r²SCAN+rVV10 run on a free-standing (001) film of 6 cation layers cut from monoclinic (P21/c) Hf0.5Zr0.5O2, Hf and Zr in alternate planes, 1×2 cell, bare (remark: not checked against measurements) finished: mean bond length of O bound to 2 cations (at the surface) = 1.97 Å, mean Bader charge of O bound to 2 cations (at the surface) = -1.23 e, mean bond length of O bound to 3 cations (at the surface) = 2.10 Å, mean Bader charge of O bound to 3 cations (at the surface) = -1.33 e, mean bond length of O bound to 4 cations (at the surface) = 2.24 Å, mean Bader charge of O bound to 4 cations (at the surface) = -1.38 e